According to rev-vdW-DF2, Cs2GaNaP2 (Ibam) has an E_f of -0.5 eV atom⁻¹.

At the r2SCAN+U level, AsLiNiO6Sc (R3) shows an E_f of -2.1 eV atom⁻¹.

At the PBE level, BBeH5 (Cc) shows an E_f of -0.1 eV atom⁻¹.

At the r2SCAN level, AgLi (Pmmn) shows an E_f of -0.1 eV atom⁻¹.

According to r2SCAN+U, CdNi2O4 (I4_1/amd) has an E_f of -1.1 eV atom⁻¹.

At the r2SCAN level, Ca3GeZn5 (Imm2) shows an E_f of -0.4 eV atom⁻¹.

At the r2SCAN level, Cu4Sc3Si4 (Immm) shows an E_f of -0.7 eV atom⁻¹.

According to r2SCAN+rVV10, AgK2P (Cmcm) has an E_f of -0.4 eV atom⁻¹.